Simulation summary

Task: estimate the PBE+D3(BJ) result for a 2D sheet of BiSbTe₃ (No. 160) (thickness of 3 layers).
Answer: mean distance to the nearest neighbour 3.053 Å, height between the outermost atoms 27.62 Å and mean spacing of the layers 10.08 Å

Task: estimate the PBE+D3(BJ) result for a 2D sheet of VSn₂S₆ (No. 12) (thickness of 2 layers).
Answer: mean distance to the nearest neighbour 2.451 Å, height between the outermost atoms 8.917 Å and mean spacing of the layers 5.654 Å

Q: What does r²SCAN give for a (100)-oriented IrPtGeSi surface (No. 31) (5.4 Å thick)?
A: The mean distance to the nearest neighbour is 2.389 Å, the distance between the film's outermost nuclei is 3.817 Å and the shortest distance between two atoms is 2.312 Å.

Task: estimate the GGA-PBE result for a film with its surfaces parallel to the (001) planes of AuCuFe₂Bi₂ (approximately 8 Å thick, with P on the outermost Bi sites).
Answer: mean distance to the nearest neighbour 2.696 Å, height between the outermost atoms 3.851 Å and distance from a replaced site to the nearest atom of the rest of the film 2.728 Å

Q: What does GGA-PBEsol give for a 2D sheet of AlGa₅Se₅S?
A: The mean distance to the nearest neighbour is 2.414 Å, the height between the outermost atoms is 4.862 Å, the lattice constant a is 6.439 Å, the lattice constant b is 11.16 Å, the mean distance from Al to its 4 nearest neighbours is 2.420 Å and the mean distance from Ga to its 4 nearest neighbours is 2.456 Å.

Task: estimate the r2SCAN+D3(BJ) result for a sheet of BiSbSeTe2 (P2/m) (1 layer).
Answer: mean distance to the nearest neighbour 2.995 Å, height between the outermost atoms 7.186 Å, lattice constant a 4.233 Å and lattice constant b 7.352 Å

Task: estimate the GGA-PBEsol result for the (111) surface of L12 PdCu3 (Pm-3m) (8.4 Å film).
Answer: mean distance to the nearest neighbour 2.551 Å, distance between the film's outermost nuclei 6.351 Å and shortest distance between two atoms 2.536 Å

Q: What does GGA-PBEsol give for a 2D sheet of In₂Se₅?
A: The mean distance to the nearest neighbour is 2.577 Å, the height between the outermost atoms is 3.571 Å, the lattice constant a is 3.921 Å, the lattice constant b is 15.26 Å and the mean distance from Se to its 3 nearest neighbours is 2.643 Å.

Task: estimate the PBE+D3(BJ) result for a 2D sheet of AlIn₃Sb₂Bi₂ (No. 42) (thickness of 2 layers).
Answer: mean distance to the nearest neighbour 2.907 Å, height between the outermost atoms 8.624 Å and mean spacing of the layers 4.970 Å

Q: What does GGA-PBEsol give for a (111)-oriented L12 AuPd₃ surface (9.1 Å thick)?
A: The mean distance to the nearest neighbour is 2.760 Å, the distance between the film's outermost nuclei is 6.911 Å and the shortest distance between two atoms is 2.755 Å.

Q: What does GGA-PBEsol give for the (100) surface plane of mercury(II) sulfate (HgSO₄) (No. 31) (9.8 Å thick)?
A: The mean distance to the nearest neighbour is 1.613 Å, the distance between the film's outermost nuclei is 8.872 Å and the shortest distance between two atoms is 1.475 Å.

Task: estimate the r²SCAN result for a (101)-oriented LuBa₂Cu₃O₆ surface (No. 123) (7.2 Å thick).
Answer: mean distance to the nearest neighbour 2.013 Å, distance between the film's outermost nuclei 5.968 Å and shortest distance between two atoms 1.783 Å

Q: What does r²SCAN give for the (100) surface of AgAl5 (C2/m) (21.0 Å film)?
A: The mean distance to the nearest neighbour is 2.813 Å, the distance between the film's outermost nuclei is 18.79 Å and the shortest distance between two atoms is 2.800 Å.

Q: What does GGA-PBEsol give for the (0001) surface of hcp Li (P63/mmc) (15.0 Å film)?
A: The mean distance to the nearest neighbour is 2.985 Å, the distance between the film's outermost nuclei is 12.20 Å and the shortest distance between two atoms is 2.960 Å.

Q: What does r²SCAN give for the (100) surface of MgSc2Ga2 (P4/mbm) (3.6 Å film)?
A: The mean distance to the nearest neighbour is 2.766 Å, the distance between the film's outermost nuclei is 2.079 Å and the shortest distance between two atoms is 2.757 Å.

Task: estimate the r²SCAN result for the (010) surface plane of dialuminum triselenide (Al₂Se₃) (No. 9) (10.0 Å thick).
Answer: mean distance to the nearest neighbour 2.363 Å, distance between the film's outermost nuclei 8.539 Å and shortest distance between two atoms 2.313 Å